First-principles data

| Compound | System | Theory | Remark | XPS chemical shift of Zr 3d5/2 from the substrate component [eV] |
|---|---|---|---|---|
| hydroxylated monoclinic ZrO2(-111), with 4.5 bridging OH per nm² | surface Zr atom (bonded to 6 O, and to O of the adsorbate; 1.2 Å below the adsorbate-free surface's top heavy atom) beside adsorbed atomic O, coverage 0.75 per nm² | PBEsol ΔSCF on r2SCAN+rVV10 geometries | its lab check passed, but had no case like this; a bond of the surface opens; less sure for a transition metal in a compound | 0.48 |